Simulation summary

Q: What does PBE give for NbV (Cmmm, No. 65)?
A: The cell length a is 3.209 Å, the lattice constant b is 4.637 Å, the c is 4.273 Å, the theoretical density is 7.513 g/cc, the avg. NN distance rNN is 2.672 Å and the minimum first-shell distance around Nb is 2.672 Å.

Q: What does PBE give for CoAl5 (P2/m, No. 10)?
A: The cell length a is 4.760 Å, the lattice constant b is 2.838 Å, the c is 6.519 Å, the theoretical density is 3.655 g/cc, the avg. NN distance rNN is 2.614 Å and the conventional unit-cell parameter β is 90.85 deg.

Q: What does PBEsol give for Ta2O5 (Pmmn) (-3% uniaxial strain along [001])?
A: The cell length a is 3.864 Å, the lattice constant b is 13.02 Å, the c is 3.751 Å, the theoretical density is 7.778 g/cc, the avg. NN distance rNN is 1.916 Å and the minimum first-shell distance around Ta is 1.883 Å.
As measured, unstrained Ta2O5 (rhombic) has a density of 8.2 g/cm³.

Q: What does PBEsol give for Zr3Cu4Ge2 (P-62m, No. 189) (uniaxial strain ∥ [1-100]: +2%)?
A: The cell length a is 6.458 Å, the c is 3.940 Å, the theoretical density is 7.943 g/cc, the avg. NN distance rNN is 2.526 Å, the minimum first-shell distance around Ge is 2.476 Å and the distance from Ge to its farthest first-shell neighbor is 2.777 Å.

Q: What does PBE+D3(BJ) give for AlPS4 (I222, No. 23)?
A: The cell length a is 5.504 Å, the lattice constant b is 5.641 Å, the c is 9.115 Å, the theoretical density is 2.185 g/cc and the avg. NN distance rNN is 2.096 Å.

Q: What does PBEsol give for ZrWN2 (P4/mmm)?
A: The cell length a is 3.122 Å, the c is 4.413 Å, the theoretical density is 11.70 g/cc and the avg. NN distance rNN is 2.207 Å.

Q: What does LDA give for Ba2AgAuBi2 (P-6m2, No. 187)?
A: The cell length a is 4.852 Å, the c is 9.026 Å, the theoretical density is 9.000 g/cc, the avg. NN distance rNN is 3.063 Å, the minimum first-shell distance around Ag is 2.802 Å and the distance from Ag to its farthest first-shell neighbor is 2.802 Å.

Task: estimate the PBE result for SrY2Si2 (P4mm, No. 99) (uniaxial strain ∥ [001]: +1%).
Answer: cell length a 5.164 Å, c 6.922 Å, theoretical density 2.893 g/cc, avg. NN distance rNN 2.869 Å, minimum first-shell distance around Si 2.781 Å and distance from Si to its farthest first-shell neighbor 3.037 Å

Task: estimate the PBEsol result for Pb3ZnS4 (R-3m) (at 4 GPa).
Answer: cell length a 3.922 Å, c 39.22 Å, theoretical density 7.774 g/cc, avg. NN distance rNN 2.756 Å, minimum first-shell distance around Pb 2.862 Å and distance from Pb to its farthest first-shell neighbor 2.888 Å

Task: estimate the PBEsol result for HfTi2Nb2N5 (R-3m, No. 166).
Answer: cell length a 3.063 Å, c 37.68 Å, theoretical density 8.623 g/cc, avg. NN distance rNN 2.150 Å, minimum first-shell distance around Hf 2.208 Å and distance from Hf to its farthest first-shell neighbor 2.208 Å

Task: estimate the PBEsol result for GeSi2O6 (C2, No. 5) (-4.5% biaxial strain parallel to (001)).
Answer: cell length a 8.270 Å, lattice constant b 4.701 Å, c 5.597 Å, theoretical density 3.430 g/cc, avg. NN distance rNN 1.637 Å and minimum first-shell distance around Si 1.621 Å

Task: estimate the PBE result for YLuAl2O6 (I-42m, No. 121).
Answer: cell length a 5.236 Å, c 7.450 Å, theoretical density 6.729 g/cc and avg. NN distance rNN 1.973 Å